| Crystal | Space group | Case | Method | Remark | Result |
|---|---|---|---|---|---|
| 3C-SiC | F-43m | Pt on Si's site, charge +1, 1 unpaired electron, no free-carrier scattering, 1e20 defects/cm³ | r2SCAN + T-matrix and Boltzmann transport | this method missed its lab check on dopants that give free carriers; the defect's scattering is probably a little low; leaves out scattering by the defect's spin or reorientation; rough, as its electronic state depends on the k-points; sensitive to a small gap between the defect's levels | lattice thermal conductivity at 300 K with defect scattering from force-constant changes only 106 W/mK |
| bixbyite In2O3 | - | Zn atom occupying an In lattice site (ZnIn), site In (C2), q = +3, 2 unpaired electrons, free-carrier scattering off, N_def = 1×10²⁰/cm³ | r2SCAN + T-matrix and Boltzmann transport | this method missed its lab check on dopants that give free carriers; the defect's scattering is probably a little low; leaves out scattering by the defect's spin or reorientation; rough, as an atom is too loosely held to be harmonic; sensitive to a small gap between the defect's levels | κph at 300 K for a 20 nm phonon-boundary scattering length 3.13 W/mK; κph at 300 K for a 100 nm phonon-boundary scattering length 4.51 W/mK; κph at 300 K for a 1000 nm phonon-boundary scattering length 6.35 W/mK |
| β-Si3N4 | - | Sr atom occupying a Si lattice site (SrSi), q = -2, Sr relaxed off-site to a vacancy–interstitial-like geometry, no electron–phonon scattering, defect density 1e20 cm⁻³ | PBEsol (partly with r2SCAN force constants) + T-matrix and Boltzmann transport | the same calculation in r2SCAN missed its lab check on dopants that give free carriers; the defect's scattering is probably a little low; this method makes the pure crystal's conductivity far too high | in-plane (⊥ c) lattice thermal conductivity at 300 K 43.4 W/mK; c-axis lattice thermal conductivity κL at 300 K 71.2 W/mK |
| zincblende GaSb | - | H atom occupying a Sb lattice site (HSb), neutral, off-site H, vacancy–interstitial-like, defect concentration 1×10²⁰ cm⁻³ | r2SCAN + T-matrix and Boltzmann transport | this method missed its lab check; rough, as an atom is too loosely held to be harmonic | κph at 300 K for a 20 nm phonon-boundary scattering length 2.62 W/mK; κph at 300 K for a 100 nm phonon-boundary scattering length 4.00 W/mK; κph at 300 K for a 1000 nm phonon-boundary scattering length 5.78 W/mK |
| cubic InAs | F-43m | Gd atom occupying an In lattice site (GdIn), neutral charge state, defect density 1×10²⁰ cm⁻³ | PBEsol (partly with r2SCAN force constants) + T-matrix and Boltzmann transport | the same calculation in r2SCAN missed its lab check; the host's gap nearly or wholly closes in this functional | lattice thermal conductivity at 300 K with defect scattering from the mass difference only 18.7 W/mK; lattice thermal conductivity at 300 K with defect scattering from force-constant changes only 10.9 W/mK |
| α-Ga2O3 | R-3c | Mg on Ga's site, charge +1, no free-carrier scattering, averaged over directions | r2SCAN + T-matrix and Boltzmann transport | this method missed its lab check on dopants that give free carriers; the defect's scattering is probably a little low | kL (300 K, defect conc. 1e17 cm⁻³) 16.3 W/mK; 300 K lattice thermal conductivity at a defect density of 1E18 cm-3 16.3 W/mK; lattice heat conductivity for 1 × 10¹⁹ defects per cubic centimeter at 300 K 16.1 W/mK; κ_latt(300 K) at a defect concentration of 1×10²⁰ cm⁻³ 14.1 W/mK; κ_lat(300 K) at a defect concentration of 1×10²¹ cm⁻³ 8.13 W/mK |
| ZnInGaO4 | R3m | Fe atom occupying a Ga lattice site (FeGa), ordered structure, charge state +1, 4 unpaired electrons, free-carrier scattering neglected, defect concentration 1 × 10²⁰ cm⁻³ | r2SCAN + T-matrix and Boltzmann transport | this method missed its lab check on dopants that give free carriers; the defect's scattering is probably a little low; leaves out scattering by the defect's spin or reorientation; the change in the bonds probably reaches beyond the atoms calculated; the real, disordered material conducts heat much less well | c-axis lattice thermal conductivity κL at 300 K 16.9 W/mK |
| C | Fd-3m | Fe interstitial (Fe_i), +2 charge state, excluding phonon scattering by free carriers | PBEsol (partly with r2SCAN force constants) + T-matrix and Boltzmann transport | the same calculation in r2SCAN missed its lab check on dopants that give free carriers; rough, as it's largely extrapolated to long waves; from a small supercell, whose images affect the defect strongly | κ_lat(300 K) at a defect concentration of 1×10²¹ cm⁻³ 101 W/mK |
| sapphire (Al2O3) | - | Sc atom occupying an Al lattice site (ScAl), q = -1, S = 1/2, no electron-phonon scattering, orientational average | HSE06 (partly with r2SCAN force constants) + T-matrix and Boltzmann transport | the same calculation in r2SCAN missed its lab check on dopants that give free carriers; the defect's scattering is probably a little low; leaves out scattering by the defect's spin or reorientation | kL (300 K, defect conc. 1e17 cm⁻³) 37.3 W/mK; 300 K lattice thermal conductivity at a defect density of 1E18 cm-3 37.2 W/mK; lattice heat conductivity for 1 × 10¹⁹ defects per cubic centimeter at 300 K 36.0 W/mK; κ_latt(300 K) at a defect concentration of 1×10²⁰ cm⁻³ 29.2 W/mK; κ_lat(300 K) at a defect concentration of 1×10²¹ cm⁻³ 15.6 W/mK |
| AlSb | F-43m | Cu interstitial (Cu_i), +1 charge state, excluding phonon scattering by free carriers | r2SCAN + T-matrix and Boltzmann transport | this method missed its lab check on dopants that give free carriers; the defect's scattering is probably a little low | kL (300 K, defect conc. 1e17 cm⁻³) 62.7 W/mK; 300 K lattice thermal conductivity at a defect density of 1E18 cm-3 61.6 W/mK; lattice heat conductivity for 1 × 10¹⁹ defects per cubic centimeter at 300 K 53.8 W/mK; κ_latt(300 K) at a defect concentration of 1×10²⁰ cm⁻³ 30.4 W/mK; κ_lat(300 K) at a defect concentration of 1×10²¹ cm⁻³ 11.9 W/mK |
| wurtzite GaN | - | Li atom occupying a Ga lattice site (LiGa), neutral defect with 2 unpaired electrons, concentration 1 × 10²⁰ cm⁻³, directionally averaged | PBEsol (partly with r2SCAN force constants) + T-matrix and Boltzmann transport | the same calculation in r2SCAN missed its lab check; leaves out scattering by the defect's spin or reorientation; the change in the bonds probably reaches beyond the atoms calculated; from a small supercell, whose images affect the defect strongly; sensitive to a small gap between the defect's levels | κph at 300 K for a 20 nm phonon-boundary scattering length 14.5 W/mK; κph at 300 K for a 100 nm phonon-boundary scattering length 28.7 W/mK; κph at 300 K for a 1000 nm phonon-boundary scattering length 51.4 W/mK |
| m-HfO2 | - | B atom occupying a Hf lattice site (BHf), charge state +3, off-site B (interstitial–vacancy-like), free-carrier scattering neglected, defect concentration 1×10²⁰ cm⁻³, directionally averaged | r2SCAN + T-matrix and Boltzmann transport | this method missed its lab check on dopants that give free carriers; the host's anharmonic force constants fit less well than usual | lattice thermal conductivity at 300 K with defect scattering from the mass difference only 12.2 W/mK |
| wurtzite AlN | - | P interstitial (P_i), net charge +5 per defect, number density 1 x 10^20/cm^3, scattering by free charge carriers excluded | r2SCAN + T-matrix and Boltzmann transport | this method missed its lab check on dopants that give free carriers; the defect's scattering is probably a little low; its structure depends on the supercell's size | in-plane (⊥ c) lattice thermal conductivity at 300 K 143 W/mK; c-axis lattice thermal conductivity κL at 300 K 109 W/mK |
| zincblende GaAs | - | C interstitial (C_i), neutral defect with 2 unpaired electrons, concentration 1 × 10²⁰ cm⁻³ | HSE06 (partly with r2SCAN force constants) + T-matrix and Boltzmann transport | the same calculation in r2SCAN missed its lab check; leaves out scattering by the defect's spin or reorientation; from a small supercell, whose images affect the defect strongly; rough, as an atom is too loosely held to be harmonic | κL (300 K, massless defect, IFC perturbation only) 27.5 W/mK |
| cubic BN | - | Ti interstitial (Ti_i), neutral charge state, defect density 1×10²⁰ cm⁻³ | HSE06 (partly with r2SCAN force constants) + T-matrix and Boltzmann transport | the same calculation in r2SCAN missed its lab check; from a small supercell, whose images affect the defect strongly | κph at 300 K for a 20 nm phonon-boundary scattering length 47.9 W/mK; κph at 300 K for a 100 nm phonon-boundary scattering length 97.7 W/mK; κph at 300 K for a 1000 nm phonon-boundary scattering length 162 W/mK |
| wurtzite ZnO | P63mc | N atom occupying an O lattice site (NO), charge-neutral paramagnetic centers with 1 unpaired electron, N_def = 1×10^20 cm^-3 | PBEsol (partly with r2SCAN force constants) + T-matrix and Boltzmann transport | the same calculation in r2SCAN missed its lab check; leaves out scattering by the defect's spin or reorientation; the change in the bonds probably reaches beyond the atoms calculated; sensitive to a small gap between the defect's levels | in-plane (⊥ c) lattice thermal conductivity at 300 K 40.1 W/mK; c-axis lattice thermal conductivity κL at 300 K 44.4 W/mK |
| B1 MgO | - | Bi atom occupying a Mg lattice site (BiMg), net charge +3 per defect, number density 1 x 10^20/cm^3, scattering by free charge carriers excluded | HSE06 (partly with r2SCAN force constants) + T-matrix and Boltzmann transport | the same calculation in r2SCAN missed its lab check on dopants that give free carriers; the defect's scattering is probably a little low | lattice thermal conductivity at 300 K with defect scattering from force-constant changes only 44.5 W/mK |
| zincblende ZnSe | - | As atom occupying a Se lattice site (AsSe), net charge -1 per defect, number density 1 x 10^20/cm^3, scattering by free charge carriers excluded | PBEsol (partly with r2SCAN force constants) + T-matrix and Boltzmann transport | the same calculation in r2SCAN missed its lab check on dopants that give free carriers; the defect's scattering is probably a little low; the change in the bonds probably reaches beyond the atoms calculated | lattice thermal conductivity at 300 K with defect scattering from force-constant changes only 17.3 W/mK |
| alpha-BeO | - | As interstitial (As_i), defects of charge +3 at 1×10²⁰ cm⁻³, no scattering by free electrons or holes, mean over crystal directions | r2SCAN + T-matrix and Boltzmann transport | this method missed its lab check on dopants that give free carriers; the defect's scattering is probably a little low | κph at 300 K for a 20 nm phonon-boundary scattering length 31.5 W/mK; κph at 300 K for a 100 nm phonon-boundary scattering length 52.0 W/mK; κph at 300 K for a 1000 nm phonon-boundary scattering length 70.9 W/mK |